First-principles data

At the r²SCAN level, MnAl3N4 [P-4m2, no. 115] shows a formation enthalpy of -1.26 eV atom⁻¹.
According to r²SCAN, AlSi2C2N [P63mc] has a magnetic moment of 0.00 Bohr magnetons per atom.
According to r²SCAN, Mn2Pd [Cmcm, no. 63] has a noncollinear stabilization energy relative to the most stable collinear configuration of 0.0 meV per magnetic atom, a frozen-geometry noncollinear (NCL) energy gain of 0.0 meV per magnetic atom, an E(lowest coplanar or collinear) − E(noncoplanar) of 0.0 meV per magnetic atom, a stabilization energy of the most stable spin configuration found, collinear or not, relative to the trial's own configuration of 0.0 meV per magnetic atom, a net moment per magnetic atom from an unconstrained noncollinear calculation of 0.00 Bohr magnetons and a net magnetization after relaxing the spin orientations of 0.00 T.
According to r2SCAN+rVV10, CdBiAs [I212121] has a magnetic moment of 0.00 Bohr magnetons per atom.
According to r²SCAN, Ni2Pd3 [P4/nmm, no. 129] has a modulus of rigidity of 59 GPa and an elastic modulus of 162 GPa.
At the r2SCAN+rVV10 level, MoSn3As6 [P21, no. 4] shows a volume of 22.4 Å³ per atom.
At the r2SCAN+U level, Lu2NiO4 [P-1, no. 2] shows a volume of 12.4 Å³ per atom.
According to HSE06, ordered Cs0.75Rb0.25Au [Im-3m, no. 229] has a calculated smallest valence-to-conduction band separation at the same k-point of 0.68 eV and a calculated E_g (with SOC) of 0.66 eV.
At the r2SCAN+rVV10 level, La2Ni2Se5 [Cmc21, no. 36] shows a calculated smallest valence-to-conduction band separation at the same k-point of 0.38 eV.
According to HSE06, cesium strontium iodide (CsSrI3) [Pnma, no. 62] has a calculated smallest valence-to-conduction band separation at the same k-point of 4.77 eV.
At the r²SCAN level, LiV2Mo4N8 [Pbam, no. 55] shows a volume of 9.7 Å³ per atom.
According to r2SCAN+U, NiHf2O6 [P42/mnm, no. 136] has a magnetic moment of 0.00 Bohr magnetons per atom.